DFT results

Al<sub>2</sub>Mo<sub>3</sub>W<sub>3</sub> (space group Pmm2)
functional: MACE-MPA-0 (machine-learned potential)
lowest zone-centre optic mode frequency (negative when imaginary): 104.5 1/cm

Rh<sub>2</sub>Ru<sub>4</sub>MoW (space group Amm2)
functional: PET-OMAD-S (machine-learned potential)
heat of formation: -0.17 eV per atom